Calculated properties

Compound, Space group, Functional, Remark, Formation energy from the elements [eV/atom], measured
LuYSc2O6, P4/mmm, DFT-r2SCAN, -, -3.28, -
Zr4AlGe, P-6m2, PET-OMAD-S (machine-learned potential), -, -0.52, -
Ga2AlSbAs2, I-4m2, PET-MAD-S 1.6 (machine-learned potential), -, -0.41, -
TiV2NbSe8, Cmm2, BLYP, doubtful: it includes the strain energy of another functional's geometry, -0.67, -
CuAu-ordered Ga2AsSb, P-4m2, RPBE+D3, -, -0.24, -
Pb3S2Te, Cmcm, PET-OMat-S (machine-learned potential), -, -0.46, -
KScNb2O6, I-42m, SevenNet-0 (machine-learned potential), -, -2.53, -
RbMn2AsSe, I-4m2, DFT (LDA), not the ground state, 0.17, -
pyrochlore Lu2Sn2O7, -, r2SCAN+rVV10, -, -2.87, -
GeBi4Te7, P-3m1, DFT-r2SCAN, doubtful: it includes the strain energy of another functional's geometry, -0.21, "formation enthalpy = -191 kJ/mol, or -0.165 eV/atom"
H2HfTeO6, R-3, MACE-MPA-0 (machine-learned potential), -, -1.68, -
MoP, P-6m2, DFT-PBEsol, -, -0.76, -
LuPb2TaO6, R3, MACE-MPA-0 (machine-learned potential), -, -2.49, -
Ge7Si3, R3m, DFT-PBEsol, -, 0.01, -
NbCo2Ni, Pmm2, DFT-PBEsol, doubtful: it includes the strain energy of another functional's geometry, -0.05, -
KNbSe3, R3m, DFT-PBEsol, -, -0.78, -
ZrV6N7, R-3, DFT-r2SCAN, -, -1.24, -
FeGeSi, Cmmm, optB86b-vdW, doubtful: it includes the strain energy of another functional's geometry, -0.18, -
BaCaZr2O6, Pmm2, SevenNet-l3i5 (machine-learned potential), -, -3.17, -
PtPdGeSi, Pmc2_1, LAK, doubtful: it includes the strain energy of another functional's geometry, -0.38, -
Ti4MoN3, P6_3/mmc, PET-OMat-S (machine-learned potential), -, -1.34, -
Al5P3Sb2, R3m, PET-MAD-S 1.6+D3(BJ) (machine-learned potential), -, -0.44, -
TlIn3N4, P3m1, PBE+SOC, doubtful: it includes the strain energy of another functional's geometry, 0.22, -
Tl2AgInCl6, P-3m1, DFT-PBE, -, -0.98, -